| Compound | System | Functional | Remark | Equivalent single-line IR intensity of the bleach (peak-height basis, per cell) [km/mol] |
|---|---|---|---|---|
| (101) surface of α-cristobalite SiO2 with 4.9 Q³ silanols/nm² | loss peak (mostly the O-H stretch of hydrogen-bonded OH bonded to Si) in the infrared difference spectrum (after less before, reacting groups only, field normal to the surface, 20 cm-1 line width) of the step O-HfCl3* + HCOOH → O-HfCl2(O2CH)* + HCl (earlier: HfCl4 binds at O-H and loses Cl as HCl), computational cell 1.6 nm² in area | r²SCAN+rVV10 | not checked against measurements; the product may have lower forms | 110 |
| β-phase Si3N4 (0001) surface with areal densities of 6.0 NH2/nm² and 6.0 NH/nm² | loss peak (mostly the symmetric N-H stretch of weakly hydrogen-bonded NH2 bonded to Hf and Si) in the infrared difference spectrum (after less before, reacting groups only, field normal to the surface, 20 cm-1 line width) of the step N-HfCl(NH2)2* + NH3 → N-Hf(NH2)3* + HCl (earlier: HfCl4 binds at N-H and loses Cl as HCl, then NH3 replaces the grafted group's Cl with NH2, releasing HCl (twice)), computational cell 1.5 nm² in area | r²SCAN+rVV10 | not checked against measurements; the product may have lower forms | 19 |
| H2S/zb-ZnS(110) (one molecule per top-layer Zn, 1/3 dissociated into SH and H) | loss peak (mostly the S-H stretch of weakly hydrogen-bonded SH2 bonded to Zn; the higher in wavenumber of 2 such) in the infrared difference spectrum (after less before, reacting groups only, field normal to the surface, 20 cm-1 line width) of the step S-H* + SiMe3(NMe2) → S-SiMe3* + HNMe2, computational cell 1.2 nm² in area | r²SCAN+rVV10 | not checked against measurements; the product may have lower forms | 16 |
| adsorbate-free Ir(111) | loss peak (mostly the umbrella of CH3 bonded to N) in the infrared difference spectrum (after less before, reacting groups only, field normal to the surface, 20 cm-1 line width) of the step SiMe3* → SiMe2* + Me* (earlier: SiMe3(NMe2) dissociates at its bond to NMe2), computational cell 1.0 nm² in area | r²SCAN+rVV10 | not checked against measurements; the product may have lower forms | 2.2 |
| 2×1-reconstructed (100) face of germanium with each row consisting of identically oriented SH–Ge–Ge–H dimers | loss peak (mostly the Ge-H stretch of GeH bonded to three Ge; the higher in wavenumber of 2 such) in the infrared difference spectrum (after less before, reacting groups only, field normal to the surface, 20 cm-1 line width) of the step S-H* + HfCl4 → S-HfCl3* + HCl, computational cell 1.3 nm² in area | r²SCAN+rVV10 | not checked against measurements; the product may have lower forms | 34 |
| hydroxylated α-Al2O3(0001) surface with 15.3 bridging OH groups per nm² | loss peak (mostly the O-H stretch of OH bonded to two Al; the higher in wavenumber of 2 such) in the infrared difference spectrum (after less before, reacting groups only, field normal to the surface, 20 cm-1 line width) of the step O-H* + SiPh(OMe)3 → O-SiPh(OMe)2* + MeOH, computational cell 1.4 nm² in area | r²SCAN+rVV10 | not checked against measurements; the product may have lower forms | 37 |
| hydroxylated m-HfO2(-111) surface (OH coverage: 2.3 nm⁻² terminal, 2.3 nm⁻² bridging) | loss peak (mostly the O-H stretch of hydrogen-bonded OH bonded to two Hf) in the infrared difference spectrum (after less before, reacting groups only, field normal to the surface, 20 cm-1 line width) of the step O-H* + Si2Cl6 → O-Si(SiCl3)Cl2* + HCl (SiCl3 = trichlorosilyl), computational cell 1.3 nm² in area | r²SCAN+rVV10 | not checked against measurements; the product may have lower forms | 75 |